Formula & Symmetry & System & Theory & Remark & Residual (zero-temperature) resistivity [uOhm cm] & Ratio of residual resistivity ρ$_{0}$ to defect content [μΩ cm per % of sites] \\
\hline
Zr3Al & Pm-3m & randomly placed Al atoms on Zr sites, 5.8 per 100 lattice sites, or 8% of the Zr sites, atoms at rest, averaged over directions & LDA + Kubo-Greenwood on PBEsol geometries & - & 114 & 20 \\
Rh & Fm$\bar{3}$m & tantalum atoms randomly occupying rhodium lattice sites, defect-to-lattice-site ratio 2.9:100, frozen ions, orientationally averaged & LDA + Kubo-Greenwood on PBEsol geometries & - & 7.7 & 2.7 \\
CoSi & P2$_{1}$3 & N atoms dispersed at random in the lattice interstices, defect-to-lattice-site ratio 3.1:100, initial spin moments aligned parallel, no thermal displacements, directional average, majority and minority spin channels as parallel resistors & r2SCAN + Kubo-Greenwood on PBEsol geometries & not checked against measurements; spin mixing could raise it; unreliable and perhaps mostly an artifact, as the method gives even the perfect crystal a sizable resistivity; the host has few or slow carriers, so it may be off severalfold; this functional tends to overestimate metals' moments & 436 & 140 \\
Al3Ni & Pnma & randomly placed Al vacancies, 6.2 per 100 lattice sites, or 8% of the Al sites, atoms at rest, averaged over directions & PBEsol + Kubo-Greenwood & the lattice partly rebuilt itself on relaxing; a cell changed shape, which a film might not allow; not fully relaxed & 40.5 & 6.5 \\
CoAl & Pm-3m & randomly placed Al atoms on Co sites, 11.8 per 100 lattice sites, or 24% of the Co sites, begun with parallel moments, atoms at rest, averaged over directions, two spin channels in parallel & PBEsol + Kubo-Greenwood & spin mixing could raise it; functionals differ widely on it & 93.9 & 8.0 \\
Mo & Im-3m & randomly placed Rh atoms on Mo sites, 3.0 per 100 lattice sites, atoms at rest, averaged over directions & PBEsol + Kubo-Greenwood & - & 15.5 & 5.2 \\
Ni$_{2}$Si & Pnma & C atoms dispersed at random in the lattice interstices, defect-to-lattice-site ratio 6.2:100, frozen ions, orientationally averaged & LDA + Kubo-Greenwood on PBEsol geometries & not checked against measurements & 72.7 & 12 \\
AlNi & Pm$\bar{3}$m & tantalum atoms randomly occupying aluminum lattice sites, defect site fraction 2.8/100 overall, 6% on Al sites, FM initial guess, static ions, mean over x, y and z, σ = σ_↑ + σ_↓ & PBEsol + Kubo-Greenwood & - & 30.7 & 11 \\